Computed values

gaseous Mg(NH2)2 by PBE0-D3(BJ) → dipole moment 0.01 D, HOMO energy -6.28 eV, theoretical HOMO-LUMO gap 5.32 eV, zero-point energy 125.9 kJ/mol, standard entropy at 298 K 295 J/(mol K), harmonic wavenumber of the strongest infrared band 287 cm-1